Computed values

bilayer of GaSe-type GaInS2 (S-In-Ga-S from the bottom) on SnS2 in AbC AccA stacking, sites lettered from the bottom, anions in capitals, strained to a common lattice | DFT-LDA (remark: not checked against measurements) | valence band maximum with respect to the top-surface vacuum level -6.152 eV | E_CBM − E_vac (top side) -4.993 eV
AbBcBbA BcCaCcB-stacked bilayer WSi2N4 with parallel layer orientation, at -4% biaxial strain, sites lettered from the bottom, anions in capitals | HSE06 on r²SCAN+rVV10 geometries (remark: not checked against measurements) | vacuum-aligned VBM at K (upper-side vacuum) -5.991 eV | wavefunction weight on layer 1 from the bottom at the valence band edge Ev 100 % | wavefunction weight on layer 2 from the bottom at the valence band edge Ev 0.00 % | vacuum-aligned CBM at M (top-side vacuum reference) -2.534 eV | contribution of layer 1 from the bottom to the conduction band minimum 10 % | contribution of layer 2 from the bottom to the conduction band minimum 90 %
parallel bilayer of GaSe-type AlS on HfS2 in AbC BccB stacking, sites lettered from the bottom, anions in capitals, strained to a common lattice | r²SCAN+rVV10 (remark: not checked against measurements) | valence band edge vs. the vacuum level above the top surface (at 0.30 of the way along Γ→K) -6.303 eV | wavefunction weight on layer 1 from the bottom at the valence band edge Ev 9 % | wavefunction weight on layer 2 from the bottom at the valence band edge Ev 91 % | vacuum-aligned CBM at M (top-side vacuum reference) -5.141 eV | contribution of layer 1 from the bottom to the conduction band minimum 100 % | contribution of layer 2 from the bottom to the conduction band minimum 0.00 %
BP atop Se-W-S (bottom to top) WSSe, AbA Ca stacking, sites lettered from the bottom, anions in capitals, strained to a common lattice | optB86b-vdW (remark: not checked against measurements) | valence band maximum with respect to the top-surface vacuum level -5.321 eV | E_CBM − E_vac (top side) -4.345 eV
a bilayer of ZrSSe (Se-Zr-S from the bottom) on GaSe in AbbA BcA stacking, sites lettered from the bottom, anions in capitals, strained to a common lattice | HSE06 on r²SCAN+rVV10 geometries (remark: not checked against measurements) | valence band edge vs. the vacuum level above the top surface (at 0.18 of the way along Γ→K) -6.178 eV | wavefunction weight on layer 1 from the bottom at the valence band edge Ev 86 % | wavefunction weight on layer 2 from the bottom at the valence band edge Ev 14 % | vacuum-aligned CBM at M (top-side vacuum reference) -4.958 eV | contribution of layer 1 from the bottom to the conduction band minimum 0.00 % | contribution of layer 2 from the bottom to the conduction band minimum 100 %
a bilayer of GaSe-type Ga2SSe (Se-Ga-Ga-S from the bottom) on ZrS2 in AbC AbbA stacking, sites lettered from the bottom, anions in capitals, strained to a common lattice | r²SCAN+rVV10 (remark: not checked against measurements) | valence band edge vs. the vacuum level above the top surface (at 0.21 of the way along Γ→K) -6.262 eV | wavefunction weight on layer 1 from the bottom at the valence band edge Ev 10 % | wavefunction weight on layer 2 from the bottom at the valence band edge Ev 90 % | vacuum-aligned CBM at M (top-side vacuum reference) -5.446 eV | contribution of layer 1 from the bottom to the conduction band minimum 99 % | contribution of layer 2 from the bottom to the conduction band minimum 1 %
an α-In2Se3-type monolayer of Ga2SSe2 (Se-Ga-S-Ga-Se from the bottom), relaxed from a polar start, fourfold metal below and sixfold above | GGA-PBEsol (remark: not checked against measurements) | valence band maximum with respect to the top-surface vacuum level -6.225 eV | E_CBM − E_vac (top side) -4.837 eV
antiparallel bilayer of GaSe-type InS in AbbA BaaB stacking, sites lettered from the bottom, anions in capitals | optB86b-vdW (remark: not checked against measurements) | valence band maximum with respect to the top-surface vacuum level -6.306 eV | E_CBM − E_vac (top side) -4.920 eV
HfSSe (Se-Hf-S from the bottom) on HfSe2 bilayer in AbC BcA stacking, sites lettered from the bottom, anions in capitals, strained to a common lattice | rev-vdW-DF2 (remark: not checked against measurements) | valence band maximum with respect to the top-surface vacuum level -5.540 eV | E_CBM − E_vac (top side) -5.234 eV
SnS-type Sn2SSe monolayer, SnS side up and SnSe side down, relaxed from a polar start | DFT-LDA (remark: not checked against measurements) | valence band maximum with respect to the top-surface vacuum level -4.406 eV | E_CBM − E_vac (top side) -3.537 eV
bilayer of BiTeI (I-Bi-Te from the bottom) on BiTeI (Te-Bi-I from the bottom) in AbC AbC stacking, sites lettered from the bottom, anions in capitals | optB86b-vdW (remark: not checked against measurements) | valence band maximum with respect to the top-surface vacuum level -5.653 eV | E_CBM − E_vac (top side) -4.203 eV
bilayer of GaSe-type Ga2SeTe (Se-Ga-Ga-Te from the bottom) on SnSe2 in AbC BaaB stacking, sites lettered from the bottom, anions in capitals, strained to a common lattice | r²SCAN+rVV10 (remark: not checked against measurements) | vacuum-aligned VBM at Γ (upper-side vacuum) -5.159 eV | wavefunction weight on layer 1 from the bottom at the valence band edge Ev 0.00 % | wavefunction weight on layer 2 from the bottom at the valence band edge Ev 100 % | vacuum-aligned CBM at M (top-side vacuum reference) -4.974 eV | contribution of layer 1 from the bottom to the conduction band minimum 98 % | contribution of layer 2 from the bottom to the conduction band minimum 2 %
bilayer of WSiGeN4 (N-Ge-N-W-N-Si-N from the bottom) on MoSi2N4 in AbBcBbA BcCaCcB stacking, sites lettered from the bottom, anions in capitals, strained to a common lattice | DFT-LDA (remark: not checked against measurements) | valence band maximum with respect to the top-surface vacuum level -4.768 eV | E_CBM − E_vac (top side) -3.393 eV
single-layer α-In2Se3-structured Al2Se2Te with atomic planes Se/Al/Te/Al/Se from the bottom up, relaxed from a polar start, fourfold metal below and sixfold above | r²SCAN+rVV10 (remark: not checked against measurements; another form is lower than the polar one) | vacuum-aligned VBM at Γ (upper-side vacuum) -5.741 eV | vacuum-aligned CBM at M (top-side vacuum reference) -4.954 eV
antiparallel CdI2 homobilayer with the stacking sequence AbC AcB, sites lettered from the bottom, anions in capitals | r²SCAN+rVV10 (remark: not checked against measurements) | VBM energy at 0.18 of the Γ→M path referenced to the vacuum level above -6.588 eV | wavefunction weight on layer 1 from the bottom at the valence band edge Ev 52 % | wavefunction weight on layer 2 from the bottom at the valence band edge Ev 48 % | vacuum-aligned CBM at M (top-side vacuum reference) -3.827 eV | contribution of layer 1 from the bottom to the conduction band minimum 41 % | contribution of layer 2 from the bottom to the conduction band minimum 59 %
AP-InS/SnSe2 with GaSe-type InS above SnSe2, AbC AccA stacking, sites lettered from the bottom, anions in capitals, strained to a common lattice | HSE06 on r²SCAN+rVV10 geometries (remark: not checked against measurements) | VBM energy at 0.25 of the Γ→M path referenced to the vacuum level above -6.597 eV | wavefunction weight on layer 1 from the bottom at the valence band edge Ev 100 % | wavefunction weight on layer 2 from the bottom at the valence band edge Ev 0.00 % | vacuum-aligned CBM at M (top-side vacuum reference) -5.101 eV | contribution of layer 1 from the bottom to the conduction band minimum 97 % | contribution of layer 2 from the bottom to the conduction band minimum 3 %